- tetragonal Hf3Te2 (I4/mmm, #139), molybdenum incorporated on the hafnium sublattice (13-fold site), 1 out of 15: rev-vdW-DF2 (remark: doubtful: it includes the strain energy of another functional's geometry) substitution energy 1.47 eV
- trigonal As3NbP3Ta5 (P3m1, #156), boron incorporated on the phosphorus sublattice (site 1 of 3), 1 out of 9: r²SCAN substitution energy 2.56 eV
- NbVS5 (P21/m), W substituting for V, 1 in 4: HSE06+D3(BJ) (remark: doubtful: the cells may be in different spin or electronic states, so their differences needn't come from the stated change) substitution energy 0.14 eV
- tetragonal BaGa6Zn2 (P4/mmm, #123), lithium incorporated on the gallium sublattice (10-fold site), 1 out of 24: SOGGA (remark: doubtful: it includes the strain energy of another functional's geometry) substitution energy -0.69 eV
- fergusonite YNbO4 (C2/c), Bi substituting for Nb, 1 in 4: WC (remark: doubtful: it includes the strain energy of another functional's geometry) substitution energy 7.86 eV
- hexagonal Rh2SnY (P63/mmc, #194), indium incorporated on the tin sublattice, 1 out of 8: PBEsol substitution energy 0.65 eV
- monoclinic NiPd3 (C2/m, #12), platinum incorporated on the palladium sublattice (site 1 of 3), 1 out of 24: MACE-MPA-0 (machine-learned potential) substitution energy -0.20 eV
- rhombohedral TiW6 (R-3m, #166), scandium incorporated on the titanium sublattice, 1 out of 4: PBEsol substitution energy 1.11 eV